Calculated properties

- aqueous cleavage of the Si-Si bond of SiH(NH2)2-SiH3 (a cluster model of silicon-rich nitride) by F⁻, 3 additional explicit H₂O, etchant at 1 mol L⁻¹, associative reaction path: ωB97M-V/C-PCM//B3LYP-D4 (remark: this method missed its lab check) Gibbs energy change ΔG for forming the prereaction complex from the separated reactants at 25 °C 40.9 kJ/mol, relative Gibbs energy of TS1 (Si-F formation, 25 °C, separated reactants taken as zero) 42.5 kJ/mol, relative Gibbs energy of intermediate 1 (adduct, 25 °C, separated reactants = 0) 30.5 kJ/mol, free energy of the Si–Si cleavage transition state TS2 at 25 °C relative to the reactants at infinite separation 51.5 kJ/mol, second-intermediate free energy referenced to the free reactants (bond broken, entering group bonded to the centre, 25 °C) 29.7 kJ/mol, ΔG(TS3, H transfer) vs. separated reactants at 25 °C 51.4 kJ/mol
- structurally distorted (100)-oriented cubic TaN with a bare surface, surface Ta atom (bonded to 5 N, and to 2 F and W of the adsorbate; level with the adsorbate-free surface's top heavy atom) beside intact adsorbed WF6, coverage = 0.65/nm2: r2SCAN+rVV10 (remark: the thin slab distorts; the surface is metastable, as it has a lower form; a lower magnetic state wasn't used; a bond of the surface opens) minimum Ta–N bond length 1.98 angstrom, maximum bond distance r_max(Ta–N) 2.73 angstrom, minimum Ta–F bond distance to the adsorbed species 2.08 angstrom, length of the longest tantalum–fluorine bond to the adsorbed species 2.33 angstrom, length of the Ta-W bond to the adsorbed species 2.56 angstrom
- Nb in place of one Si atom 2.8 Å below the Si/Ti-terminated C54-TiSi2(131) surface, axes a < b < c: RPBE on rescaled rev-vdW-DF2 geometries (remark: the same calculation in rev-vdW-DF2 missed its lab check on pure metals) substitution energy of Nb for Si relative to bulk Nb and bulk Si 1.06 eV, E_seg (vs. equivalent site 4.6 Å deep, negative when this site is preferred) -0.36 eV
- ordered Hf0.5Zr0.5O2 [Pc], scandium–yttrium complex (Sc(Hf)–Y(Zr)), polar orthorhombic phase, Hf and Zr in alternate (001) planes, charge -1, spin 1/2, about C1 symmetry, nucleus: Zr with 7 O at 1.99 to 2.27 Å, 3.13 Å from the atom with the most spin: PBEsol on HSE06 geometries (remark: this charge is never the stable one; the isotropic part lacks core polarization) b(⁹¹Zr) (axial hf coupling, A∥ = a + 2b) -0.40 MHz
- CH3CH2OH adsorbed on the Mo(110) surface precovered with 2.9 × 10^14 (CH3)3CN/cm², A = 1.75 nm²: RPBE//rev-vdW-DF2 (remark: the same calculation in rev-vdW-DF2 missed its lab check on clean surfaces; the clean surface's cell may differ in width) shift in adsorption energy vs. the clean surface (positive if weaker) 0.70 eV
- adsorption structure of SiI4 on bare, non-hydroxylated m-HfO2(-111), non-dissociative adsorption, θ = 0.76 nm⁻²: rev-vdW-DF2//r2SCAN+rVV10 (remark: not checked against measurements; at best metastable, as a reacted form is lower in r2SCAN+rVV10) E_ads (negative for stable adsorption) -0.86 eV
- rutile tin dioxide [P42/mnm], technetium-on-tin substitution, charge +2, spin 1/2, about D2h symmetry, nucleus: Sn with 6 O at 2.04 to 2.14 Å, 3.21 Å from the atom with the most spin, mean of 2 alike: DD-PBE0 on HSE06 geometries (remark: the isotropic part lacks core polarization) ¹¹⁹Sn isotropic hyperfine parameter -594 MHz, ¹¹⁹Sn dipolar hyperfine coupling T (A∥ = a_iso + 2T) -20.5 MHz
- Ge wet-etch step modeled by Ge-Ge cleavage of the GeH2(GeH3)-GeH3 cluster with HF in water, 1 extra explicit H2O, etchant concentration 1 mol/L, direct, adduct-free: PBE0-D3(BJ)/SMD//B3LYP-D4 (remark: this method missed its lab check; the change with temperature is unreliable; ωB97M-V's barriers for Ge and SiGe are far above those from measured etch rates) log10 of the per-bond transition state theory rate in s⁻¹ at 80 °C in 1 M etchant -17.7
- a parallel bilayer of CdCl2 on HfSe2 in AbC CaB stacking, sites lettered from the bottom, anions in capitals, strained to a common lattice: optB86b-vdW (remark: not checked against measurements) dipole potential step (upper vacuum relative to lower vacuum) 76.9 mV
- Sn diffusion in fcc Rh along the Σ3 (112) symmetric tilt grain boundary with tilt axis [1-10]: DFT (r2SCAN) (remark: this method missed its lab check) relative stability of substitutional Sn (energy above the lowest-energy Sn state there) 0.00 eV, substitutional tin–rhodium vacancy pair energy relative to the most stable tin state there 1.05 eV, relative energy of the Sn interstitial or interstitialcy, referenced to the most stable Sn state there 2.60 eV
- aqueous [Cu(NH3)2(H2O)4]³⁺, octahedral, triplet: B3LYP-D4/C-PCM with no outer waters length of the Cu–ammine bond 2.027 angstrom, shortest bond distance between copper and an aqua ligand 2.012 angstrom, Cu–H2O bond length (max) 2.058 angstrom
- OH-functionalized amorphous SiO2 (4.1 groups/nm²), reaction (O)2GaMe* + H2O → (O)2Ga(OH)* + CH4 (co-reactant's ligand exchange; following O-H* + GaMe3 → O-GaMe2* + CH4 and then O-H* + O-GaMe2* → (O)2GaMe* + CH4; the grafted Ga is bonded to two O of the surface), simulation cell of area 1.45 nm²: HSE06-D3(BJ)//r2SCAN+rVV10 (remark: one patch of a glass that a learned potential made) calculated E_LUMO − E_HOMO of the thin slab before the step (surface states counted) 6.94 eV, ε_HOMO of the starting slab relative to the vacuum level -8.50 eV, vacuum-referenced LUMO level of the slab prior to the reaction -1.56 eV, calculated E_gap (thin slab, incl. surface states, TS) 6.86 eV, calculated band gap of the thin slab after the reaction step (surface states included, any gas-phase product removed) 7.06 eV, top of the slab's occupied states referenced to vacuum after the step once any gaseous product has left -8.99 eV
- reaction RuH2(PF3)4* → RuH2(PF3)3* + PF3* on Al-terminated RuAl(100) whose surface already holds 4.3 C2H5 per nm², A = 1.61 nm²: harmonic transition-state theory on r2SCAN+rVV10//rev-vdW-DF2 (remark: the same calculation in rev-vdW-DF2 missed its lab check on clean surfaces' barriers; the barrier may be too high, as the path starts above the reactants' lowest state; may be too fast, as any rise to the separated fragments isn't counted) log10 of the reactive sticking coefficient at 300 °C, neglecting site blocking by the layer -13.4
- monoclinic ZrO2 [P21/c], Os on Zr's site, charge 0, spin 1, about C1 symmetry, nucleus: Zr with 7 O at 2.05 to 2.26 Å, 3.19 Å from the atom with the most spin: hybrid DFT (HSE06) (remark: hardly checked against measurements for such a metal; the isotropic part is numerically unsure by about 3 MHz; the isotropic part lacks core polarization) isotropic ⁹¹Zr HFCC -10.3 MHz
- H-passivated 4H-SiC(000-1), one H on each outermost C, after 6.1 H per nm² have been taken up, cell area 0.98 nm²: r2SCAN+rVV10 (remark: a rebuilt layer, which a real surface needn't reach; on the hexagonally stacked one of this polytype's two terraces) pre-modification mean Bader charge of surface C that becomes bonded to 1 added H -2.43 e, avg. Bader partial charge, surface C carrying 1 added H, after modification -1.70 e, initial mean bond distance to back-bonded Si neighbors, intact bonds, for surface C that takes up 1 added H 1.877 angstrom, mean C–Si back-bond length after modification, intact back bonds of surface C bonded to 1 added H 1.866 angstrom
- the reaction Ru(Me-amd)2(CO)2* → Ru(CH3NC(CH3)NCH2)(Me-amd)(CO)2* + H* on Ru(10-15) precovered with 1.8 Me-amd per nm², 1.69 nm² cell, Me-amd: N,N'-dimethylacetamidinate: RPBE//rev-vdW-DF2 (remark: it binds differently on the clean surface) ΔE_TS relative to the clean surface (gas-phase reference for both) 2.72 eV
- Sr-substituted polar orthorhombic Hf0.5Zr0.5O2 with Sr on 6.25% of cation sites and 3.12% of the O sites vacant to compensate it, (001) layer strained biaxially by +2%, random alloy modelled by a single Hf15Zr15Sr2O62 SQS, no domain walls, long axis as 1 and polarization direction as 3, fluorite taken as the nonpolar reference: DFT (LDA) (remark: not checked against measurements) piezoelectric modulus e33 -2.00 C/m², piezoelectric modulus e31 -1.78 C/m², piezoelectric modulus e32 -1.85 C/m², piezoelectric modulus e15 -0.42 C/m², piezoelectric modulus e24 0.45 C/m²
- pentatitanium trisilicide [P63/mcm], interstitial helium diffusion: DFT (r2SCAN) (remark: not checked against measurements) E_m along [001] (no ZPE) 0.37 eV, ZPE-corrected diffusion barrier along [001] 0.31 eV
- reactant complex of the gas-phase ligand exchange Pt(acac)2 + BCl3 → Pt(acac)Cl + BCl2OC(CH3)(CHC(CH3)(O)), singlet; acac: acetylacetonate: ωB97X-D3(BJ) r(Pt–O) of the scissile bond 2.02 angstrom, Pt–O Mayer BO (bond cleaved in the reaction) 0.90, r(B–Cl) of the scissile bond 1.82 angstrom, B–Cl Mayer BO (bond cleaved in the reaction) 1.13, Pt–Cl distance (bond formed in the reaction) 3.18 angstrom, platinum-chlorine bond order from Mayer analysis for the bond that the reaction forms 0.09
- indium zinc oxide (amorphous, 1 In per 2 Zn), O atom (bonded to 2 In and 2 Zn at 1.98 to 2.22 Å) (the higher in coupling of 2 such), sample 7, generated by quenching, no defect introduced: r2SCAN with semicore states (remark: such values missed their lab check; a learned potential made the glass) C_Q (e²qQ/h) of ¹⁷O 2.73 MHz
- gaseous Hf(GeH3)Cl3, name: trichloro(germyl)hafnium: G0W0@ωB97X-D3(BJ)//ωB97X-D3(BJ) (remark: not checked against measurements) binding energy of the occupied level numbered 7 from the HOMO, degenerate sets counted once 14.2 eV, binding energy of the occupied level numbered 8 from the HOMO, degenerate sets counted once 18.0 eV, binding energy of the occupied level numbered 9 from the HOMO, degenerate sets counted once 25.1 eV
- CH2CCH on Al-terminated NiAl(100): r2SCAN+rVV10//rev-vdW-DF2 (remark: the same calculation in rev-vdW-DF2 missed its lab check) ΔE_form (ref. CH4(g) and H2(g)) 2.53 eV
- ZnO in the flat-layer P6_3/mmc-type hexagonal structure (planarity imposed), cation sites 8.33% occupied by Y and 4.17% vacant for charge neutrality, stress-free, Zn42Y4O48 SQS supercell, one configuration: DFT-PBEsol (remark: the same calculation in HSE06 missed its lab check) calculated E_g (counting any defect levels) 0.93 eV
- indium zinc oxide (amorphous, 1 In per 1 Zn), H atom (neighbours Zn at 1.67 Å (which has 2 O), In at 1.91 Å (5 O); nearest O at 2.51 and 2.54 Å) at an O vacancy with one H 2.0 Å away (charge -1; as H on metal; the missing O was bonded to 3 In and 1 Zn; the metals nearest to the vacant site are Zn at 1.5 Å, In at 2.0 Å, In at 2.3 Å, In at 2.8 Å and In at 3.0 Å): LAK on r2SCAN geometries (remark: such values missed their lab check, which had only other elements; a learned potential made the glass; it may ionize in a larger cell; metals trap two of the electrons, and in HSE06 such forms are almost never as stable as charge +1; the sign means little, as η is near 1) ²H NMR quadrupolar coupling parameter C_Q 0.043 MHz, EFG asymmetry parameter η 0.98